At the r2SCAN level, BaCu2Si (Pmmn) shows a volume-normalized absorption cross section of a small nanosphere in water (400–700 nm) of 22 μm²/μm³ and a volume-normalized absorption cross section of a small nanosphere in water (700–1350 nm) of 5.5 μm²/μm³.
According to r2SCAN, NaBaEuSi3O9 (P212121) has a calculated bandgap energy of 0.77 eV.
At the r2SCAN level, HfTiMnRu (F-43m) shows a mass density of 10.4 g/cm^3.
At the r2SCAN level, YPd2Ag (P4/mmm) shows a K0 of 118 GPa.
At the r2SCAN+U level, Cs2AgCeI6 (Fm-3m) shows a formation enthalpy of -1.48 eV per atom.
At the r2SCAN level, Y3Ru2Ge3 (Cmcm) shows a Ge 4p orbital occupancy per atom of 2.9 and an occupied Ge 4p band center relative to the Fermi level of -2.92 eV.
According to HSE06, gaspéite (nickel carbonate) has a calculated bandgap energy of 5.38 eV.
At the r2SCAN level, NH4La(SO4)2 (P21/m) shows a magnitude of CQ(La) of 58.9 MHz and a highest ν_NQR(La) of 12.0 MHz.